When a surface Si atom (bonded to O and 2 C, and to O of the adsorbate; 1.2 Å below the adsorbate-free surface's top heavy atom) beside reacted tBuCOOH (turned into C6H13O2 (with CH3 from the slab, on Si)) on α-cristobalite SiO2(101) slab terminated by 2.4 Me3SiO and 2.4 OH groups per nm² of surface (θ = 0.61 nm⁻²) is calculated with r²SCAN on r²SCAN+rVV10 geometries (remark: one of several forms of this termination; other products may be lower), the ground-state q_Bader(Si) is 3.02 e and the final-state partial charge on Si from Bader analysis, including the charge of the core hole is 2.60 e.